Simulation summary

crystal & system & method & remark & ΔH_298 with respect to the isolated reactants [kJ/mol] \\
\hline
the reactant complex of the gas-phase abstraction Al(CH3CH(CH3)O)(CH3)2 + O → Al(CH3C(CH3)O)(CH3)2 + OH & triplet & r2SCAN-D4//ωB97X-D3(BJ) & not checked against measurements & -186.2 \\
entrance-channel complex of the gas-phase Al(CH$_{3}$)$_{3}$ + O → Al(CH$_{2}$)(CH$_{3}$)$_{2}$ + OH abstraction & on the triplet surface & r2SCAN-D4//ωB97X-D3(BJ) & not checked against measurements & -196.1 \\
product complex of the gas-phase ligand exchange Mo(CH2CHCH2)Cp(CO)2 + SiH2Cl2 → MoHCp(CO)2 + SiHCl2CH2CHCH2 & singlet state & PW6B95-D3(BJ)//ωB97X-D3(BJ) & not checked against measurements & -34.1 \\
gas-phase adduct of Hf(OH)Cl$_{3}$ with H$_{2}$O preceding protonolysis to Hf(OH)$_{2}$Cl$_{2}$ and HCl & singlet state & PW6B95-D3(BJ)//ωB97X-D3(BJ) & not checked against measurements & -61.5 \\
product complex for the gas-phase ligand-exchange reaction MoBr$_{4}$ + AlI$_{3}$ → MoBr$_{3}$I + AlBrI$_{2}$ & on the triplet surface & PBE0-D3(BJ)//ωB97X-D3(BJ) & not checked against measurements & -86.9 \\
the product complex of the gas-phase ligand exchange RhF6 + In(CH3)3 → Rh(CH3)F5 + In(CH3)2F & quartet & PW6B95-D3(BJ)//ωB97X-D3(BJ) & not checked against measurements & -484.9 \\
the reactant complex of the gas-phase protolysis MoI4 + HCOOH → Mo(HCOO)I3 + HI & triplet & PW6B95-D3(BJ)//ωB97X-D3(BJ) & not checked against measurements & -44.5 \\
reactant complex of the gas-phase ligand exchange Ir(EtCp)(cod) + AlCl3 → Ir(cod)Cl + Al(EtCp)Cl2 & singlet; cod: 1,5-cyclooctadiene & PW6B95-D3(BJ)//ωB97X-D3(BJ) & not checked against measurements & -73.7 \\
post-reactive complex in the gas-phase reaction of TaH$_{3}$(CH$_{3}$O)$_{2}$ with H$_{2}$ to give TaH$_{4}$(CH$_{3}$O) and CH$_{3}$OH & singlet state & ωB97M-V//ωB97X-D3(BJ) & not checked against measurements & 110.0 \\
gas-phase adduct of In(CH$_{3}$)Cl$_{2}$ with HCl preceding protonolysis to InCl$_{3}$ and CH$_{4}$ & singlet state & r2SCAN-D4//ωB97X-D3(BJ) & not checked against measurements & -31.0 \\
gas-phase TiH$_{3}$I···SiH$_{4}$ adduct formed prior to ligand exchange to TiH$_{4}$ and SiH$_{3}$I & singlet state & PBE0-D3(BJ)//ωB97X-D3(BJ) & not checked against measurements & -52.6 \\
gas-phase adduct of WCl$_{2}$F$_{3}$ with HF preceding protonolysis to WClF$_{4}$ and HCl & doublet state & ωB97M-V//ωB97X-D3(BJ) & not checked against measurements; strong spin-orbit coupling is left out & -47.9 \\
reactant complex of the gas-phase oxygen transfer MoCp(CO)(NO) + N2O → MoOCp(CO)(NO) + N2 & singlet state & PW6B95-D3(BJ)//ωB97X-D3(BJ) (ωB97X-V for some structures) & not checked against measurements & -104.7 \\
intermediate species in the vapor-phase ligand exchange of YCl$_{3}$ with AlH(CH$_{3}$)$_{2}$ producing YHCl$_{2}$ and Al(CH$_{3}$)$_{2}$Cl & total spin 0, having both the existing and the new bonds & ωB97M-V//ωB97X-D3(BJ) & not checked against measurements & -152.1 \\
pre-reactive complex for the oxidative addition reaction PtCl2(CO) + H2S → PtH(SH)Cl2(CO) in the gas phase & singlet state & r2SCAN-D4//ωB97X-D3(BJ) & not checked against measurements & -135.5 \\
product complex of the gas-phase ligand exchange Ta(N(CH3)2)5 + Si2H6 → TaH(N(CH3)2)4 + CH3N(CH3)SiH2SiH3 & singlet state & ωB97M-V//ωB97X-D3(BJ) & not checked against measurements & -12.5 \\
intermediate complex on the reactant side of the transition state for the gas-phase insertion Pt(CH$_{3}$)$_{2}$(CO)$_{2}$ + SiHCl → Pt(SiHClCH$_{3}$)(CH$_{3}$)(CO)$_{2}$ & singlet state & PW6B95-D3(BJ)//ωB97X-D3(BJ) & not checked against measurements & -71.5 \\
the reactant complex of the gas-phase abstraction Cu(iPr-amd) + O → Cu(CH3CH(CH3)NC(CH2)NCH(CH3)CH3) + OH & triplet; iPr-amd: N,N'-diisopropylacetamidinate & PBE0-D3(BJ)//ωB97X-D3(BJ) & not checked against measurements & -267.4 \\
gas-phase HfH$_{2}$Cl$_{2}$···AlH$_{3}$ adduct formed prior to ligand exchange to HfH$_{3}$Cl and AlH$_{2}$Cl & singlet state & ωB97M-V//ωB97X-D3(BJ) & not checked against measurements & -164.5 \\
pre-reactive complex for gas-phase ligand exchange between RuCl2(CO)3 and Al(CH3)3 to form Ru(CH3)Cl(CO)3 and Al(CH3)2Cl & singlet state & ωB97M-V//ωB97X-D3(BJ) & not checked against measurements & -54.7 \\
intermediate of the gas-phase protolysis Si(CH3)3(N(CH3)2) + HBr → SiBr(CH3)3 + HN(CH3)2 & singlet spin state, no reacting bonds other than Si–N (old) and H–N (new) & ωB97M-V//ωB97X-D3(BJ) & not checked against measurements & -64.4 \\
the reactant complex of the gas-phase oxidative addition Ru(acac)2(CO) + N2H4 → Ru(acac)2(NH2)2(CO) & singlet; acac: acetylacetonate & PBE0-D3(BJ)//ωB97X-D3(BJ) & not checked against measurements & -132.5 \\
reactant complex of the gas-phase ligand exchange Mo(CH2CHCH2)Cp(CO)2 + AlH(CH3)2 → MoHCp(CO)2 + Al(CH2CHCH2)(CH3)2 & singlet state & PW6B95-D3(BJ)//ωB97X-D3(BJ) & not checked against measurements & -50.4 \\
reactant complex of the gas-phase protolysis Ir(acac)(cod) + H2O2 → Ir(OOH)(cod) + Hacac & singlet; Hacac: acetylacetone (enol), acac: acetylacetonate, cod: 1,5-cyclooctadiene & PW6B95-D3(BJ)//ωB97X-D3(BJ) & not checked against measurements & -25.5 \\
gas-phase adduct of Ta(NH$_{2}$)$_{3}$I$_{2}$ with NH$_{3}$ preceding protonolysis to Ta(NH$_{2}$)$_{4}$I and HI & singlet state & ωB97M-V//ωB97X-D3(BJ) & not checked against measurements & -93.3 \\
product complex of the gas-phase protolysis Rh(acac)(cod) + (CH3)3CNH2 → Rh((CH3)3CNH)(cod) + Hacac & singlet; Hacac: acetylacetone (enol), acac: acetylacetonate, cod: 1,5-cyclooctadiene & ωB97M-V//ωB97X-D3(BJ) & not checked against measurements & 106.1 \\
reactant complex of the gas-phase ligand exchange MgCp2 + AlCl3 → MgCpCl + AlCpCl2 & singlet state & ωB97M-V//ωB97X-D3(BJ) & not checked against measurements & -83.5 \\
intermediate of the gas-phase reaction Hf(CH3O)(MeCp)2(CH3) + HOSiH2OSiH2OH → Hf(OSiH2OSiH2OH)(CH3O)(MeCp)(CH3) + MeCpH & singlet, whose only reacting bonds are the old H-O and the new H-C; path: direct proton transfer from the second OH; second reactant: a molecular model of a pair of neighbouring silanols; surface modeled: silica; MeCpH: 1-methylcyclopentadiene & PBE0-D3(BJ)//ωB97X-D3(BJ) & not checked against measurements & -64.1 \\
pre-reactive complex in the gas-phase reaction of Ga(CH3)3 with (CH3)2NNH2 forming Ga(CH3N(CH3)NH)(CH3)2 and CH4 & singlet state & r2SCAN-D4//ωB97X-D3(BJ) & not checked against measurements & -87.3 \\
intermediate complex in the gas-phase insertion reaction of ZrF$_{4}$ with SiF$_{2}$ forming Zr(SiF$_{3}$)F$_{3}$ & total spin 0, having both the existing and the new bonds & PBE0-D3(BJ)//ωB97X-D3(BJ) & not checked against measurements & -69.7 \\
post-reactive complex in the gas-phase reaction of MoH$_{3}$Cl$_{2}$ with H$_{2}$ to give MoH$_{4}$Cl and HCl & doublet state & ωB97M-V//ωB97X-D3(BJ) & not checked against measurements & 107.4 \\
gas-phase adduct of ScCl$_{3}$ with HBr preceding protonolysis to ScBrCl$_{2}$ and HCl & singlet state & PBE0-D3(BJ)//ωB97X-D3(BJ) & not checked against measurements & -56.6 \\